Calculated properties

| compound | symmetry | system | functional | theoretical lowest direct band-gap energy E$_{dir}$ [eV] |
|---|---|---|---|---|
| GaBNAs | P$\bar{6}$m2 | -2% (0001) biaxial strain | GLLB-SC | 0.630 |